MoCl4 on H-precovered Mo(321) (10.8 H/nm²) (simulation cell of 1.11 nm² in the surface plane) was studied in rev-vdW-DF2 (remark: an adsorbed state may be short-lived; it may split as it lands), where its nearest-neighbor distance from adsorbate Mo to surface Mo equals 2.49 angstrom, its shortest interfacial Cl–Mo bond, adsorbate Cl to surface Mo equals 2.44 angstrom and its longest intra-adsorbate Mo-Cl bond length equals 2.77 angstrom.